N on O's site near the interface of monoclinic HfO2(001) on amorphous SiO2, 0.5 Å into the monoclinic HfO2 from interface 2, at a site bonded to 2 Hf + 1 Si; TASK (remark: one site in one model; shallow levels aren't counted); preferred charge state with E_F at the top of the valence band of monoclinic HfO2: 2 e; stable charge with the Fermi level at the CBM of monoclinic HfO2: -1 e